{"compound": "cubic Nb3Al (triniobium aluminide)", "space_group": "Pm-3n", "system": "freestanding 0.46-nm-diameter nanowire oriented along the [110] direction, 7 atoms per repeat, as Al2Nb5", "method": "r2SCAN meta-GGA", "share of the bulk's bonds lost in the ideal cut (bonds of up to 3.49 Å) [%]": 62, "share of undercoordinated atoms in the ideal cut [%]": 100}
{"compound": "CoSi2", "space_group": "Fm-3m", "system": "free-standing 1.94 nm diameter [110] nanowire, 89 atoms per repeat, as Co30Si59", "method": "r2SCAN meta-GGA", "share of the bulk's bonds lost in the ideal cut (bonds of up to 2.76 Å) [%]": 12, "share of undercoordinated atoms in the ideal cut [%]": 42}
{"compound": "Pt2Si", "space_group": "I4/mmm", "system": "free-standing 0.45 nm diameter [001] nanowire, 6 atoms per repeat, as Pt4Si2", "method": "r2SCAN meta-GGA", "share of the bulk's bonds lost in the ideal cut (bonds of up to 2.97 Å) [%]": 58, "share of undercoordinated atoms in the ideal cut [%]": 100}
{"compound": "cubic OsSi (osmium monosilicide)", "space_group": "Pm-3m", "system": "freestanding 0.44-nm-diameter nanowire oriented along the [111] direction, 6 atoms per repeat, as Os3Si3", "method": "r2SCAN meta-GGA", "share of the bulk's bonds lost in the ideal cut (bonds of up to 3.05 Å) [%]": 57, "share of undercoordinated atoms in the ideal cut [%]": 100}
{"compound": "hexagonal TaN (tantalum nitride)", "space_group": "P-6m2", "system": "freestanding 1.34-nm-diameter nanowire oriented along the [0001] direction, 38 atoms per repeat, as Ta19N19", "method": "r2SCAN meta-GGA", "share of the bulk's bonds lost in the ideal cut (bonds of up to 2.67 Å) [%]": 14, "share of undercoordinated atoms in the ideal cut [%]": 39}